Simulation summary

Formula	Case	Method	Remark	Result
In-Ga-O in the amorphous phase (In:Ga at. ratio 1:5)	O atom (bonded to 2 In and 1 Ga; 3.21 Å from the defect) at interstitial H (charge +1; as a hydroxyl; nearest metals Ga at 2.5 Å, Ga at 2.6 Å, In at 2.8 Å, Ga at 2.8 Å and Ga at 2.8 Å)	r²SCAN	such values missed their lab check; a learned potential made the glass; includes a lasting rearrangement of the glass	¹⁷O quadrupolar coupling constant C_Q 4.68 MHz; electric field gradient asymmetry parameter 0.56
amorphous In-Ga-Zn-O (In:Ga:Zn = 3:2:1)	O atom (bonded to 2 In, 1 Ga and 1 Zn; 3.20 Å from the defect) at an O vacancy with one H 3.5 Å away (charge -1; as H on metal; the missing O was bonded to 1 Ga and 3 Zn; the metals nearest to the vacant site are Zn at 1.5 Å, Ga at 1.7 Å, Zn at 2.0 Å, In at 3.3 Å and Ga at 3.5 Å)	r²SCAN	such values missed their lab check; a learned potential made the glass; metals trap two of the electrons, and in HSE06 such forms are almost never as stable as charge +1	¹⁷O quadrupolar coupling constant C_Q -2.19 MHz; electric field gradient asymmetry parameter 0.85
amorphous In-Ga-Zn-O (In:Ga:Zn = 2:3:1)	O atom (bonded to 2 In and 2 Ga; 2.84 Å from the defect) at interstitial H (charge +1; as a hydroxyl; nearest metals Ga at 2.4 Å, Ga at 2.5 Å, In at 2.7 Å, Ga at 2.9 Å and Ga at 3.0 Å)	HSE06 on r2SCAN geometries	such values missed their lab check; a learned potential made the glass; the sign means little, as η is near 1	¹⁷O quadrupolar coupling constant C_Q -2.39 MHz
amorphous In-Ga-Zn-O (In:Ga:Zn = 1:4:1)	O atom (bonded to 3 Ga; 2.76 Å from the defect) at an O vacancy holding one H (charge -1; as H on metal; the missing O was bonded to 1 In, 1 Ga and 1 Zn; nearest metals Ga at 1.7 Å, In at 2.0 Å, Zn at 2.2 Å, Ga at 3.2 Å and Ga at 3.7 Å)	LAK on r2SCAN geometries	such values missed their lab check; a learned potential made the glass; metals trap two of the electrons, and in HSE06 such forms are almost never as stable as charge +1	¹⁷O quadrupolar coupling constant C_Q 5.82 MHz